Simulation summary

formula, case, functional, remark, potential energy gain after 121.5 fs [eV]
bare m-HfO2(-111) surface, "one impact of a neutral 25 eV Ar atom, incident at 30° from the normal, on a line that passes 0.55 Å from Hf 1.2 Å below the top and 1.68 Å from O 0.6 Å below the top, slab at 0 K, depths below the host's highest atom, negative above it", r2SCAN molecular dynamics, "one trajectory, not a mean", 8.51